Computed values

r²SCAN run on Sc₆Se₅S (010) surface in C2/m, monoclinic, terminated by 2 Se over 2 Sc finished: average surface stress (fxx + fyy)/2 (positive in tension) = 1.4 N/m